DFT results

1. tetragonal WFe2ScN (No. 123): DFT-HSE06 (remark: doubtful) maximum phonon frequency at Γ (simulation cell) 750.1 cm^-1
2. monoclinic KAgZn3S4 (No. 8): DFT-PBEsol maximum phonon frequency at Γ (simulation cell) 344.1 cm^-1
3. rhombohedral CsBaBr3 (No. 167), fixed CsPbBr3 cell: B3LYP maximum phonon frequency at Γ (simulation cell) 159.4 cm^-1
4. orthorhombic Mg3TeS2 (No. 36): DFT-r2SCAN maximum phonon frequency at Γ (simulation cell) 340.2 cm^-1, formation energy referenced to the P63mc phases of MgTe and MgS 21.33 meV atom⁻¹